compound; symmetry; theory; remark; ΔEf [eV/atom]
Ti3Mo3C2N4; P-3m1; vdW-DF-C09; doubtful: it includes the strain energy of another functional's geometry; -0.9
rhombohedral ScInO3; R32; r2SCAN+rVV10; doubtful: it includes the strain energy of another functional's geometry; -2.9